DFT results

Task: estimate the r2SCAN+rVV10 result for Ba2AuTe3 (space group Cmcm).
Answer: mean atomic volume 36 Å³ per atom

Q: What does DFT (r2SCAN) give for Na1 P2 (space group C2/m)?
A: The mean Bader effective charge Q_B of Na is 0.83 e and the mean Bader effective charge Q_B of P is -0.42 e.

Q: What does DFT (r2SCAN) give for La10Ga3Te3 (space group P-62m)?
A: The average atomic basin volume of lanthanum from Bader analysis is 29.1 Å^3, the average atomic basin volume of gallium from Bader analysis is 35.7 Å^3 and the average atomic basin volume of tellurium from Bader analysis is 38.4 Å^3.

Task: estimate the DFT (r2SCAN) result for Y8CuAg2 (space group C2/m).
Answer: n(Y 4d) per atom summed over filled states 2.1, barycentre of the filled part of the Y 4d band referenced to the Fermi energy -1.15 eV, n(Cu 3d) per atom summed over filled states 9.7, barycentre of the filled part of the Cu 3d band referenced to the Fermi energy -3.02 eV, n(Ag 4d) per atom summed over filled states 9.7 and barycentre of the filled part of the Ag 4d band referenced to the Fermi energy -5.24 eV